Calculated properties

According to DFT-r2SCAN, Nb4CaO8 (space group Cm) has an elastic constant (C44) of 98.1 GPa, an elastic constant (C55) of 108 GPa, an elastic constant (C66) of 101 GPa, an elastic constant (C15) of -30.2 GPa, an elastic constant (C25) of -11.6 GPa and an elastic constant (C35) of -27.5 GPa.